First-principles data

At the r2SCAN+D4 level, LiUO3F (Pnma) shows a magnetic moment of 0.00 μB per atom. At the r2SCAN+rVV10 level, VS (Pmmn) shows a bulk modulus of 95 GPa. According to HSE06, Zn4GaAl5S12 (P1) has a calculated band gap of 3.90 eV. According to r2SCAN, the (112) surface of CaLaGaHfO6 (Pc) has a surface energy of 1.36 J/m². According to LDA against the same mixture relaxed again, TcTe7S4O27F (P1) (compare: mixture) has an energy in LDA above the mixture of its competing phases of 77 meV per atom. At the r2SCAN level, HoCuO2 (R-3m) shows a shear modulus of 37 GPa and a Young's modulus of 102 GPa. At the spin-polarised G0W0 from HSE06 level, NiSeO4 (Cmcm) (start: HSE06) shows a margin from the conduction edge up to the lowest empty d level by G0W0 from HSE06 of 0.64 eV. At the r2SCAN+rVV10 level, Mg5Bi2Te2 (P-4m2) shows a shear modulus of 16 GPa and a Young's modulus of 42 GPa. At the r2SCAN level, Ta3WNi2N (P4mm) shows a shear modulus of 60 GPa and a Young's modulus of 168 GPa. At the HSEsol level, K5AgPb3I12 (P2/m) shows a volume of 44.8 Å³ per atom. At the r2SCAN level, Pt3In3Sn4 (Im-3m) shows a shear modulus of 33 GPa and a Young's modulus of 90 GPa. According to r2SCAN, La2CuNiO6 (C2/m) has a formation energy of -2.38 eV per atom. At the r2SCAN level, NbOsSb (F-43m) shows a calculated band gap of 0.48 eV. At the r2SCAN level, In2AlP3 (I-4m2) shows a density of 4.06 g/cm³, an energy above competing phases of 15 meV/atom and a cohesive energy of 3.58 eV/atom. According to r2SCAN, the Zr3FeN (0 0 1) surface (Cmcm) has a surface energy of 1.98 J/m². At the HSE06 level, HfZrO4 (P-1) shows a calculated band gap of 5.37 eV. According to r2SCAN, LuIrIn (P-62m) has a shear modulus of 36 GPa and a Young's modulus of 99 GPa. According to a learned potential (on structures that it relaxed and DFT didn't), ZnAl3GeN5 (Cm) (ion: Cu, by: interstitial, directions: 1) has a migration barrier for interstitial Cu along the easiest path, by a learned potential of 1.92 eV. At the the study of doping limits (r2SCAN+rVV10, against HSE06's band edges) level, NaLi2Sb (Fm-3m) shows a p-type doping limit above the valence-band top of -0.91 eV and a n-type doping limit below the conduction-band bottom of 0.18 eV. At the r2SCAN+rVV10 level, PdAg2 (I4/mmm) shows a volume of 16.1 Å³ per atom. According to r2SCAN, H in an interstitial position (H_i) in Ir3Be2Si (P-3m1) has a binding energy of one added H atom of -1.22 eV, a volume that one added H atom takes up of 3.0 Å³ and a change of the cell's net moment with one H atom added of 0.00 μB. According to HSE06, NaCa15Y31GeO64 (R3m) has a calculated band gap of 5.22 eV. According to r2SCAN, Sr11Mg24Sb24 (R-3) has a bulk modulus of 39 GPa. At the r2SCAN level, YSc3O6 (P21/m) shows a calculated band gap of 3.19 eV.